r²SCAN+rVV10 gives a neutral Y atom on Ga's site in unpassivated clean GaN(10-10) surface (1.32 nm² surface cell) an average bond length between Y in the outermost atomic layer and its host neighbors of 2.17 Å, an average yttrium–host bond length (yttrium in the second atomic layer) of 2.20 Å, an average bond length between Y in the third atomic layer and its host neighbors of 2.37 Å, a mean length of the Y atom's bonds to the host (in the fourth atomic layer) of 2.19 Å and an average bond length between an Y atom in the sixth atomic layer and its host neighbors of 2.18 Å.